Within PBE0-D3(BJ)//ωB97X-D3(BJ), the gas-phase dissociative ionization e⁻ + SnH2(iPr) → SnH2⁺ (as loosely held pieces) + iPr + 2 e⁻ (remark: not checked against measurements) is found to have an E$_{th}$ (thermochemical, 0 K) of 9.14 eV.
An O atom (bonded to 1 In, 1 Ga and 2 Zn at 1.85 to 2.23 Å) in amorphous In-Ga-Zn-O (In:Ga:Zn = 1:3:6) (pristine, quenched model 2) was studied in LAK on r2SCAN geometries (remark: such values missed their lab check; a learned potential made the glass), where its NQCC C_Q for ¹⁷O equals 3.86 MHz.
Within rev-vdW-DF2, CuAl(110) (space group C2/m) (outer planes as cut: Cu/Al/Al/Al at depths of 0.0/0.5/0.9/1.4 Å, axes: 12.1 × 4.1 × 6.9 Å) (remark: not checked against measurements) is found to have a surface energy σ (at mid-range chemical potentials) of 1.70 J m-2, a surface energy σ (Al-poor limit) of 1.72 J m-2 and a surface energy σ (Al-rich limit) of 1.68 J m-2.
The etch step (*Ge)(*Si)SiF2 → the surface without it + SiF2(g) (SiF2 leaving; once the site has reacted with 1 F2; Ge in place of one of the site's Si neighbours) on Si(100) 2×1 with both atoms of every dimer bearing one F (1.18 nm^2 surface supercell) was studied in HSE06-D3(BJ)//r2SCAN+rVV10 (remark: r2SCAN+rVV10 missed its lab check on desorption), where its reaction energy to the separated products equals 3.12 eV and its desorption energy of the volatile product equals 0.43 eV.